Simulation summary

AlCu$_{2}$Pt (#10) by revTPSS → near-Fermi-level density of states (DOS, window half-width ≈ 0.2 eV) 0.331 states/eV per atom, ⟨v$_{F}$⟩ 6.689 10⁵ m/s
ordered Hf$_{0.5}$Ti$_{0.5}$N (#123), +3% (001) biaxial strain by DFT-PBEsol → near-Fermi-level density of states (DOS, window half-width ≈ 0.2 eV) 0.421 states/eV per atom, ⟨v$_{F}$⟩ 7.200 10⁵ m/s, mean in-plane normal stress in the tension-positive convention 16.99 GPa
MoSb (#187) by DFT-r2SCAN → near-Fermi-level density of states (DOS, window half-width ≈ 0.2 eV) 0.430 states/eV per atom, ⟨v$_{F}$⟩ 5.616 10⁵ m/s
InLiO (#123) by PW91 → near-Fermi-level density of states (DOS, window half-width ≈ 0.2 eV) 0.163 states/eV per atom
CdCo$_{3}$N (#221) by DFT-PBEsol → near-Fermi-level density of states (DOS, window half-width ≈ 0.2 eV) 1.010 states/eV per atom, spin polarisation in the vicinity of the Fermi level -53.64 %, largest single-site spin moment (m$_{max}$) 0.999 μB
silver aluminium telluride (#123), P = 1 GPa by optB86b-vdW → near-Fermi-level density of states (DOS, window half-width ≈ 0.2 eV) 0.420 states/eV per atom, ⟨v$_{F}$⟩ 8.168 10⁵ m/s
B$_{2}$FeNi (#31), under uniaxial strain of +1.5% in the [100] direction by DFT-PBEsol (remark: doubtful) → near-Fermi-level density of states (DOS, window half-width ≈ 0.2 eV) 0.281 states/eV per atom
Se$_{6}$TeW (#148) by DFT-r2SCAN → near-Fermi-level density of states (DOS, window half-width ≈ 0.2 eV) 0.561 states/eV per atom
CNbTa (#156) by DFT-PBEsol → near-Fermi-level density of states (DOS, window half-width ≈ 0.2 eV) 0.296 states/eV per atom, ⟨v$_{F}$⟩ 3.201 10⁵ m/s
CGe$_{2}$Si$_{2}$Sn (#8), (001)-plane biaxial strain: +2.4%, cell clamped out of plane by DFT-r2SCAN (remark: doubtful) → near-Fermi-level density of states (DOS, window half-width ≈ 0.2 eV) 0.107 states/eV per atom
C$_{2}$SnTi (#166), (0001)-plane biaxial strain: -3.6%, cell clamped out of plane by DFT-PBE → near-Fermi-level density of states (DOS, window half-width ≈ 0.2 eV) 0.228 states/eV per atom, ⟨v$_{F}$⟩ 5.515 10⁵ m/s, strain energy 50.31 meV atom⁻¹, mean in-plane normal stress in the tension-positive convention -20.16 GPa
As$_{2}$Br$_{2}$NbSb (#187) by PBE+D3(BJ) → near-Fermi-level density of states (DOS, window half-width ≈ 0.2 eV) 0.710 states/eV per atom